{"formula": "amorphous oxide of In and Ga in the atomic ratio 1:5", "case": "Ga atom (neighbours O at 1.84, 1.85, 1.86 and 1.88 Å; nearest metal Ga at 3.16 Å; 2.27 Å from the defect) at an O vacancy (charge +2; the missing O was bonded to 1 In and 2 Ga; nearest metals Ga at 1.9 Å, In at 2.2 Å, Ga at 2.3 Å, Ga at 3.2 Å and Ga at 3.3 Å)", "xc": "HSE06 ΔSCF on r2SCAN geometries", "remark": "not checked against measurements; a learned potential made the glass; without the cell's charged background, about 0.2 eV higher per unit of positive charge", "ΔEB(Ga 2p) with respect to the pristine-film Ga average [eV]": 0.65}
{"formula": "β-Si3N4(0001) covered with NH2 (6.0 nm⁻²) and NH (6.0 nm⁻²)", "case": "band of the symmetric N-H stretch of NH2 bonded to Hf (one mode per cell) at the reacting site before the step N-Hf(NH2)(NMe2)2* + NH3 → N-Hf(NH2)2(NMe2)* + HNMe2 (earlier: Hf(NMe2)4 binds at N-H and loses NMe2 as HNMe2, then NH3 replaces the grafted group's NMe2 with NH2, releasing HNMe2), 1.5 nm² per periodic cell", "xc": "rev-vdW-DF2", "d_avg of the bonds involved in the stretching mode [Å]": 1.023}
{"formula": "first-order saddle point on the gas-phase ligand-exchange pathway from WOF4 + Ga(CH3)3 to WO(CH3)F3 + Ga(CH3)2F", "case": "on the S = 0 spin surface", "xc": "ωB97X-D3(BJ)", "magnitude of the imaginary wavenumber [1/cm]": 74, "q_Hirshfeld (first reactant fragment) [e]": -0.27}
{"formula": "IrSi", "sg": "Pnma, #62", "case": "W diffusion via vacancies, at an Ir lattice site with a paired Ir vacancy, cell axes ordered b < a < c", "xc": "optB86b-vdW on r2SCAN geometries", "remark": "not checked against measurements; a lower path may be missing; activation energies built on it missed their lab check", "migration energy along [010] [eV]": 3.12, "upper bound on the migration barrier within the (100) plane [eV]": 3.12, "upper bound on the barrier to 3D long-range migration, Em [eV]": 3.24, "maximum saddle-point energy of the dopant-moving jumps, with the lowest dopant–vacancy pair as zero [eV]": 3.12}
{"formula": "WOCl4* → WCl4* + O* on H-precovered, Si-terminated tetragonal WSi2(112) (7.2 H/nm²)", "case": "slab cell with a surface area of 1.24 nm²", "xc": "rev-vdW-DF2", "remark": "this method missed its lab check on clean surfaces' barriers; the layer rearranges into a higher form than its reference, and a lower one may exist; DFT didn't follow the whole path", "forward activation barrier from the adsorbed reactant [eV]": 1.49}
{"formula": "anatase TiO2 (I41/amd) with Sb on 1.56% of the Ti sites (4.6×10²⁰ cm⁻³)", "case": "periodic array of neutral dopants, at the undoped r2SCAN lattice, site symmetry -42m", "xc": "r2SCAN", "remark": "not checked against measurements", "⟨dNN⟩ around Sb [Å]": 1.965, "shortest Sb nearest-neighbor distance [Å]": 1.958, "longest bond length around Sb [Å]": 1.980, "displacement of the Sb atom from its ideal lattice site [Å]": 0.00, "average nearest-neighbor distance of the replaced atom in the undoped crystal [Å]": 1.951}
{"formula": "glassy Y2Si2O7", "case": "one Kr atom, static, min.-energy site, 1 cell, d(center–nearest atom) = 2.44 Å in pristine glass, min. contact d(Kr···O) = 2.82 Å", "xc": "r2SCAN+rVV10", "remark": "a learned potential made the glass; bonds of the glass change", "krypton partial charge from Bader analysis [e]": 0.02, "largest atomic displacement u_max (glass atoms only) [Å]": 1.71, "distortion energy of the glass matrix [eV]": 0.52, "ΔE_strain remaining in the host after gas removal [eV]": 0.18}
{"formula": "(101) surface of α-cristobalite SiO2 with a single-silanol density of 4.9 nm⁻²", "case": "surface O atom (bonded to H and Si, and to Hf of the adsorbate; level with the adsorbate-free surface's top heavy atom) beside the adsorbed product of the step O-Hf(NEtMe)3* + H2S → O-Hf(NEtMe)2(SH)* + HNEtMe (earlier: Hf(NEtMe)4 binds at O-H and loses NEtMe as HNEtMe), 0.61 nm⁻² coverage", "xc": "r2SCAN on r2SCAN+rVV10 geometries", "remark": "the product may have lower forms", "O Bader charge (ground state) [e]": -1.48, "QTAIM charge of O in the presence of the core hole, including the hole's charge [e]": -0.92}
{"formula": "amorphous oxide of In and Zn in the atomic ratio 5:1", "case": "In atom (neighbours O at 2.02, 2.05, 2.11, 2.22 and 2.23 Å; nearest metal In at 3.26 Å; 2.85 Å from the defect) at interstitial H (charge +1; as a hydroxyl; nearest metals In at 2.6 Å, In at 2.8 Å, In at 2.9 Å, In at 2.9 Å and In at 3.1 Å)", "xc": "HSE06 on r2SCAN geometries", "remark": "such values missed their lab check, which had only other elements; a learned potential made the glass", "¹¹⁵In C_Q [MHz]": 275, "asymmetry parameter η of the electric field gradient tensor": 0.65}
{"formula": "Al2SiO5 on GaN(0001)", "case": "N atom (bonded to 3 Ga at 1.93 to 1.95 Å and 1 Ge at 2.03 Å; bonded to the added Ge; 1.6 Å into the GaN from the interface at the Ga face (0001) of GaN) at a Ga dangling bond (backed by three N) with Ge in place of the Ga (charge 0; 0.6 Å into the GaN from the interface at the Ga face (0001) of GaN) in a stack", "xc": "PBEsol ΔSCF on HSE06 geometries", "remark": "atoms' shifts narrowly missed their lab check; one small model of the interface", "N 1s core-level shift relative to the mean binding energy inside defect-free GaN [eV]": -0.01, "N 1s ΔBE (initial-state part, ref. mean BE inside GaN without the defect) [eV]": 0.05, "N 1s CLS, final-state term (zero at the mean line inside defect-free GaN) [eV]": -0.06}
{"formula": "hexagonal Laves phase YOs2", "case": "(11-20) single crystal, transport along [0001], fully diffuse surface scattering (p = 0)", "xc": "PBEsol + a Boltzmann size-effect model", "remark": "not checked against measurements; its bulk resistivity comes from a calculation that missed its lab check; the phonons aren't converged; the lattice has imaginary phonons at 295 K in one or more functionals; the mean free path is too short for Boltzmann transport to be reliable", "295 K resistivity of a 5 nm-thick film [uOhm cm]": 51.8, "295 K resistivity of a 10 nm-thick film [uOhm cm]": 49.7, "295 K resistivity of a 20 nm-thick film [uOhm cm]": 48.7}
{"formula": "second transition state in the aqueous cleavage of the Si-O bond of Si(OH)2-O in the ring Si(OH)2O(SiH2O)3 (a cluster model of SiO2) by two HF", "case": "3 further explicit waters, etchant at 1 mol/L, its parts already together, associative path; at this point: H transfer", "xc": "B3LYP-D4/C-PCM", "Si–O distance to the leaving group [Å]": 1.658, "magnitude of the imaginary wavenumber [1/cm]": 523}